[r²SCANh] Ga4P2AsSb in P3m1, on the lattice of Al4P2AsSb: computed minimum direct band gap = 0.346 eV
[DFT-PBEsol] Mg2LiAg in Fm-3m: N(E) within ~0.2 eV of E_F = 0.340 states/eV per atom, average v_F = 10.22 10⁵ m/s, unscreened plasma energy averaged over polarisation directions = 7.491 eV, ρ_0λ averaged over transport directions = 9.559 10⁻¹⁶ Ω m²
[vdW-DF-C09] rhombohedral CdRhF6 in R-3: magnetic moment = 0.1 μ_B/atom
[r²SCAN+D3(BJ)] trigonal TlSnSe3 in P-31m (remark: without LO-TO splitting): top zone-centre optical mode = 237 cm⁻¹
[DFT-HSE06] orthorhombic Ga2AlP2Bi in Imm2 (remark: doubtful): computed band-gap energy = 0.8 eV
[DFT-PBEsol] Sm2CuAl in P4/mmm: average volume per atom = 23 A^3/atom
[rev-vdW-DF2] tetragonal La2PdZnAs2O2 in P-4m2, +1.6% uniaxial strain along [100]: N(E) within ~0.2 eV of E_F = 0.448 states/eV per atom
[DFT (LDA)] trigonal KLaPbF6 in P3 (remark: doubtful: it includes the strain energy of another functional's geometry): ΔH_f = -3.5 eV per atom
[DFT-PBEsol] monoclinic HfAg2In in P2/m: volumetric mass density = 10.98 g/cm^3, mean nearest-neighbor separation = 2.781 angstrom, lattice parameter a = 2.915 angstrom, cell parameter along the b axis = 4.683 angstrom, c lattice constant = 5.651 angstrom, β (conventional cell) = 94.22 °
[HSE12s] tetragonal Ti2N2O in I4/mmm, on the lattice of Zr2N2O: computed band-gap energy = 2.0 eV
[DFT-HSE06] orthorhombic Sn3Si6C in Imm2, at 2 GPa: average volume per atom = 21 A^3/atom
[SOGGA] Hf2NS in P63/mmc: average volume per atom = 14 A^3/atom
[DFT-r2SCAN] zinc-blende aluminum arsenide in F-43m, -1.5% uniaxial strain along [110]: lowest optical-branch frequency at the BZ center (negative for an imaginary mode) = 358.3 cm⁻¹, average high-frequency dielectric constant = 8.189, long-wavelength index of refraction (isotropic average) = 2.862; vs experiment: unstrained AlAs (F-43m): refractive index = 3.2 (300 K); unstrained AlAs (sphalerite, F-43m): electronic permittivity = 8.16 (extrapolated to high frequency)
[DFT-HSE06] C15 NbCo2, +1% uniaxial strain along [111]: N(E) within ~0.2 eV of E_F = 0.907 states/eV per atom, energy difference ΔE with respect to the unstrained lattice = 0.980 meV per atom, uniaxial stress (+ tensile, − compressive) = 2.743 GPa
[PET-OMat-S (machine-learned potential)] orthorhombic InAl2GaP2Bi2 in Amm2: transverse acoustic velocity v_T in polycrystalline form = 2.132 km/s, Debye temperature (elastic) = 233.0 K
[DFT-r2SCAN] CuHg2AlS4 in I-4: lowest optical-branch frequency at the BZ center (negative for an imaginary mode) = 36.41 cm⁻¹